1. 4H-SiC in No. 186, nearest-neighbor O_C–O_i pair, 4H polytype, charge +1, spin 1/2, on the hexagonal site of C, about Cs symmetry, nucleus: Si with 4 C at 1.88 to 1.90 Å, 3.05 Å from the atom with the most spin, mean of 2 alike: PBEsol on HSE06 geometries (remark: this charge is never the stable one; the isotropic part lacks core polarization) ²⁹Si isotropic hyperfine coupling constant -22.9 MHz, axial component b of the ²⁹Si hyperfine tensor (A∥ = a + 2b) -0.79 MHz
2. diamond cubic Si in Fd-3m, S on Si's site, charge +1, spin 1/2, about C3v symmetry, nucleus: Si with 4 Si at 2.35 to 2.37 Å, 2.35 Å from the atom with the most spin, mean of 9 alike: DD-PBE0 on HSE06 geometries (remark: the isotropic part lacks core polarization) ²⁹Si isotropic hyperfine coupling constant 4.87 MHz, axial component b of the ²⁹Si hyperfine tensor (A∥ = a + 2b) 0.13 MHz
3. alpha-quartz SiO2 in No. 154, point defect Cu_Si, charge 0, spin 3/2, about C2 symmetry, nucleus: Si with 4 O at 1.61 to 1.63 Å, 3.11 Å from the atom with the most spin, mean of 2 alike, the higher in isotropic coupling's size of 2 such: r²SCAN on HSE06 geometries (remark: the isotropic part lacks core polarization) ²⁹Si isotropic hyperfine coupling constant 3.05 MHz, axial component b of the ²⁹Si hyperfine tensor (A∥ = a + 2b) -0.91 MHz
4. Si2N2O in No. 36, point defect Ti_Si, charge -1, spin 1/2, about C1 symmetry, nucleus: Si with 1 O at 1.63 Å and 3 N at 1.67 to 1.74 Å, 3.02 Å from the atom with the most spin: r²SCAN on HSE06 geometries (remark: the isotropic part lacks core polarization) ²⁹Si isotropic hyperfine coupling constant -17.0 MHz, axial component b of the ²⁹Si hyperfine tensor (A∥ = a + 2b) -1.24 MHz
5. beta-Si3N4 in P63/m, C on Si's site, charge -3, spin 1/2, about C1 symmetry, nucleus: Si with 4 N at 1.72 to 1.74 Å, 2.51 Å from the atom with the most spin: HSE06 (remark: this charge is never the stable one; the isotropic part lacks core polarization) ²⁹Si isotropic hyperfine coupling constant -10.5 MHz, axial component b of the ²⁹Si hyperfine tensor (A∥ = a + 2b) -0.99 MHz